Computed values

Q: What does RPBE//rev-vdW-DF2 give for Ta(CH3O)2/ε-TaN(10-11) (N-terminated surface) (remark: the same calculation in rev-vdW-DF2 missed its lab check)?
A: The reaction energy to form it from solid tantalum and gaseous CH4, H2O and H2 is 0.12 eV.

Q: What does LAK give for Hg2Na (space group P6/mmm, hexagonal) (at the r2SCAN equilibrium geometry) (remark: the lattice has imaginary phonons at 295 K in one or more functionals)?
A: The ballistic-limit conductance per cross-sectional area, current crossing the (0001) plane is 0.651 ×10¹⁵ S/m², the ballistic-limit conductance per cross-sectional area, current crossing the (10-10) plane is 0.513 ×10¹⁵ S/m², the ballistic-limit conductance per cross-sectional area, current crossing the (11-20) plane is 0.512 ×10¹⁵ S/m² and the ballistic-limit conductance per cross-sectional area, current crossing the (10-11) plane is 0.583 ×10¹⁵ S/m².

Task: estimate the HSE06 hybrid DFT result for F on O's site in amorphous In-Ga oxide (In:Ga = 3:1) (at an O site originally bonded to In at 2.06 Å, In at 2.07 Å, In at 2.10 Å) (remark: a learned potential made the glass; not checked against measurements; one site in one model).
Answer: reaction energy Er for occupying the vacant O site from ½F2 (charge state going from 0 to +1, electron chemical potential at the CBM, negative if downhill) -4.72 eV and reaction energy Er for occupying the vacant O site from ½F2 (charge state going from +2 to +1, electron chemical potential at the CBM, negative if downhill) -4.07 eV

Q: What does LC-ωPBE-D3(BJ)/SMD//B3LYP-D4 with no outer waters give for the aqueous equilibrium [Au(H2O)4]³⁺ + C2H7NO ⇌ [Au(C2H8NO)(OH)(H2O)2]³⁺ + H2O (ligand, in any protonation state: ethanolamine) (remark: the same calculation in ωB97M-V/SMD missed its lab check; the method's mean absolute error on like measurements is 8.8 log units; a structure keeps a stray imaginary mode)?
A: The log K for binding at 25 °C is 29.0.

Task: estimate the harmonic transition-state theory on rev-vdW-DF2 result for cleavage of Al(CH3)3* into Al(CH3)2* and CH3* on γ-TiAl(110) terminated by Al (remark: this method missed its lab check on barriers).
Answer: log10(kf/s⁻¹) at 200 °C 11.7, log10(kf/s⁻¹) at 300 °C 11.8, log10(kf/s⁻¹) at 400 °C 11.8, log10 of the backward rate constant in site⁻¹ s⁻¹ at 300 °C and unit coverages 11.1 and log10 of the reaction probability per incident gas molecule at 300 °C 0.0

Task: estimate the r2SCAN meta-GGA result for Nb3S6Sn (space group P6322, hexagonal) (at the r2SCAN equilibrium geometry).
Answer: ballistic-limit conductance per cross-sectional area, current crossing the (0001) plane 0.0555 ×10¹⁵ S/m², ballistic-limit conductance per cross-sectional area, current crossing the (10-10) plane 0.252 ×10¹⁵ S/m², ballistic-limit conductance per cross-sectional area, current crossing the (11-20) plane 0.252 ×10¹⁵ S/m² and ballistic-limit conductance per cross-sectional area, current crossing the (10-11) plane 0.239 ×10¹⁵ S/m²

Task: estimate the LAK on r2SCAN geometries result for an O atom (bonded to 1 Ga and 3 Zn; to 1 Ga and 2 Zn without the defect; 3.49 Å from the defect) at interstitial H (charge +1; as a hydroxyl; nearest metals Zn at 2.4 Å, Ga at 2.4 Å, Ga at 2.5 Å, Ga at 2.5 Å and Zn at 2.6 Å) in amorphous mixed oxide of indium, gallium and zinc in the atomic proportions 1:3:6 (remark: such values missed their lab check; a learned potential made the glass; includes a lasting rearrangement of the glass; the sign means little, as η is near 1).
Answer: C_Q(¹⁷O) -3.33 MHz

Task: estimate the RPBE on rescaled rev-vdW-DF2 geometries result for Pt_Mo in MoSi2(110) (tetragonal, Mo/Si termination, site depth 2.3 Å) (remark: the same calculation in rev-vdW-DF2 missed its lab check on pure metals).
Answer: E_f(Pt_Mo) with respect to solid Pt and Mo 1.43 eV and E_seg (vs. equivalent site 4.6 Å deep, negative when this site is preferred) -0.43 eV

Task: estimate the LAK on r2SCAN geometries result for an O atom (of a hydroxyl; neighbours Ga at 1.84 Å (which has 4 O), In at 2.21 Å (6 O); H at 0.966 Å; 0.97 Å from the defect) at interstitial H (charge -1; as a hydroxyl; nearest metals Ga at 2.3 Å, In at 2.7 Å, In at 2.7 Å, Zn at 3.1 Å and In at 3.2 Å) in amorphous mixed oxide of indium, gallium and zinc in the atomic proportions 3:1:2 (remark: such values missed their lab check; a learned potential made the glass; metals trap two of the electrons, and in HSE06 such forms are almost never as stable as charge +1; includes a lasting rearrangement of the glass; the sign means little, as η is near 1).
Answer: C_Q(¹⁷O) 6.48 MHz and EFG asymmetry parameter η 0.97

Task: estimate the ωB97M-V/SMD//B3LYP-D4 result for the combined attack of HF and H3O⁺ on SiF3–OB(OH)2 with Si–O bond rupture in water (molecular model of borosilicate glass) (microsolvated by 3 additional H2O, c(preassociated etchant) = 1 mol/L, associative path) (remark: this method missed its lab check; a structure keeps a stray imaginary mode).
Answer: electronic energy of the second transition state relative to the separated reactants (Si-O forms and H transfer) -37.3 kJ/mol

Task: estimate the PBE0-D3(BJ)//ωB97X-D3(BJ) result for the gas-phase ion-pair formation e⁻ + MoCp(allyl)(CO)2 → MoCp(allyl)(CO)⁻ + CO⁺ + e⁻ (remark: not checked against measurements).
Answer: thermochemical onset at 0 K 14.92 eV

Q: What does ωB97M-V//ωB97X-D3(BJ) give for the gas-phase dissociative ionization e⁻ + LaH(NHMe)2 → La(NHMe)2 + H⁺ + 2 e⁻ (remark: not checked against measurements)?
A: The thermochemical onset at 0 K is 16.47 eV.